Computed values

Compound; Space group; Case; Functional; Remark; Result
rhombohedral BaPtAl2(11-20) slab; No. 160; 4.4-Å-thick slab; DFT-r2SCAN; -; DOS within ~0.2 eV of EF 0.799 states/eV per atom
tetragonal La2Cu4AlSn3; No. 115; Al(La)[0] center, 30-atom supercell, referenced to the pure elements; optB88-vdW; doubtful: it includes the strain energy of another functional's geometry; E_f 3.80 eV
tetragonal CaFeNiAs2(100) slab; No. 119; 7.9-Å-thick slab; DFT (LDA); "not the ground state; doubtful: it includes the strain energy of another functional's geometry"; E_surf 1.37 J/m²
tetragonal Ca2PdZn3Al4; No. 115; Zn(Al)[0] center (site 3 of 3), 30-atom supercell, referenced to the pure elements; DFT-r2SCAN; -; E_f 0.28 eV
tetragonal MgPtAl5; No. 123; Mg(Pt)[0] center, 28 atoms/cell; LAK; -; DOS within ~0.4 eV of EF 0.313 states/eV per atom
orthorhombic Nb5W3; No. 65; -; DFT-HSE06; -; bulk modulus B 232 GPa
Ta4NbN5; Cm; Hf substituting for Ta (site 3 of 4), 1 in 12; DFT-HSE06; doubtful: it includes the strain energy of another functional's geometry; energy of substitution 0.13 eV
Mg2Hg8S2Te7Se; Pm; -; DFT-r2SCAN; -; "mean nearest-neighbour (NN) distance of selenium for a coordination number of 4 2.650 angstrom; mean nearest-neighbour (NN) distance of tellurium for a coordination number of 4 2.818 angstrom"